Calculated properties

crystal; space group; functional; result
Eu5In2Sb6; Pbam; r2SCAN+rVV10; "magnetisation 0.99 T; spin polarisation at Fermi level 71 %"
La4As3P; Cmmm; r2SCAN+rVV10; "shear modulus 45.7 GPa; Young's modulus 114 GPa; Poisson ratio 0.24; density 5.81 g/cm³; hydrostatic bulk modulus 73.4 GPa; universal anisotropy index 0.73"